DFT results

Q: What does r2SCAN give for an O atom (bonded to 1 In, 1 Ga and 1 Zn; 2.66 Å from the defect) at interstitial H (charge -1; as a hydroxyl; nearest metals Zn at 2.4 Å, Ga at 2.5 Å, In at 2.6 Å, In at 2.7 Å and Zn at 3.0 Å) in non-crystalline InGaZnO$_{4}$ formed by cooling at 3 kelvin per picosecond (remark: such values missed their lab check; a learned potential made the glass; it may ionize in a larger cell; metals trap two of the electrons, and in HSE06 such forms are almost never as stable as charge +1; includes a lasting rearrangement of the glass)?
A: The quadrupole coupling C_Q of ¹⁷O is 2.36 MHz and the field-gradient asymmetry η is 0.62.